Crystal, Space group, Theory, Remark, Semilocal-DFT surface bandgap [eV]
kesterite Cu₂BeSnSe₄, -, a search for surface states (r²SCAN), may differ on a face or cut of like energy, 0.00
hexagonal SrMg₂As₂, No. 194, a search for surface states (r²SCAN), may differ on a face or cut of like energy, 1.42
orthorhombic MgBe₃Te₄, No. 31, a search for surface states (r²SCAN+rVV10), may differ on a face or cut of like energy, 2.56
AgGaSi3H2Br2Cl, P-1, a search for surface states (r²SCAN), -, 2.37
hexagonal Be₃TeSe₂, No. 169, a search for surface states (r²SCAN+rVV10), may differ on a face or cut of like energy, 2.89
monoclinic GaAlO3, C2/m, a search for surface states (r²SCAN), -, 3.92
cubic Si₂O₃Cl₂, No. 199, a search for surface states (r²SCAN+rVV10), may differ on a face or cut of like energy; a learned potential puts a cut that couldn't be used 0.12 J/m² lower, 4.93
monoclinic Zn₅BeGa₂Al₁₀O₂₄, No. 5, a search for surface states (r²SCAN), -, 4.04
orthorhombic MgBe₃Te₂Se₂, No. 31, a search for surface states (r²SCAN+rVV10), may differ on a face or cut of like energy, 2.84
monoclinic MgZnBe₂Se₄, No. 7, a search for surface states (r²SCAN), may differ on a face or cut of like energy, 3.26
monoclinic CaDy₂Se₄, No. 10, a search for surface states (r²SCAN+rVV10), 4f levels left out, 1.41
AuScO2, R-3m, a search for surface states (r²SCAN), -, 2.21